First-principles data

Calculations on Zr₅NbN₅ (C2/m, monoclinic) with MS-B86bl yield a density of states within about 0.4 eV of the Fermi energy of 0.421 states/eV per atom. With r2SCAN+SOC, we obtain for Cd₈La₂SrBa₅ (I4/mmm, tetragonal) (with the lattice vectors of Ba₅SrLa₂In₈) a density of states within about 0.4 eV of the Fermi energy of 0.844 states/eV per atom.